CH2CH2OH adsorbed on a (110) molybdenum surface already carrying 2.3 ethylcyclopentadienyl ligands per square nanometer, 1.75 nm² surface supercell
functional: rev-vdW-DF2
minimum bond length from adsorbed-species carbon to surface molybdenum: 2.30 Å
minimum bond length from adsorbed-species oxygen to surface molybdenum: 2.31 Å
max. C-H bond length (adsorbate): 1.13 Å
intra-adsorbate C–C bond length: 1.51 Å
C-O bond length of the adsorbed species: 1.46 Å
O-H bond length of the adsorbed species: 0.99 Å